orthorhombic ordered Ga₀.₂₅Al₀.₇₅P (Pmm2, No. 25), +0.75% biaxial strain parallel to (100) by GAM → average volume per atom 21 Å³ per atom
hexagonal gadolinium cobalt telluride Gd₆CoTe₂ (P6̄2m, No. 189), [0001] axis strained uniaxially by -3% by PBEsol+DMFT → largest long-lived d-shell local moment in the paramagnetic state 0.143 μ_B, max. instantaneous d moment 1.454 μ_B, quasiparticle mass enhancement factor m*/mb 1.053
CaBi2SiO6 (R3) by SevenNet-l3i5 (machine-learned potential) → formation energy per atom -2.0 eV atom⁻¹
orthorhombic barium copper bismuth arsenide Ba₂Cu₂BiAs (Pmmn, No. 59) by SOGGA (remark: doubtful: it includes the strain energy of another functional's geometry) → total energy minus that of the P6̄m2 configuration in which 0% of pairs are unlike -19.64 meV per atom
trigonal molybdenum ruthenium iridium oxide MoRuIrO₆ (P3̄m1, No. 164), P3̄m1 configuration, 0% heteroatomic pairs by MACE-MPA-0 (machine-learned potential) → average volume per atom 10 Å³ per atom
Sr2PtNi3 (R-3m) by WC → formation energy per atom -0.3 eV atom⁻¹
trigonal Al₃Se₂S (P3m1, No. 156) by DFT (LDA) → formation energy per atom -0.8 eV atom⁻¹
rhombohedral Ba₂BiTaO₆, at 9 GPa by DFT-PBEsol → static dielectric constant κ 47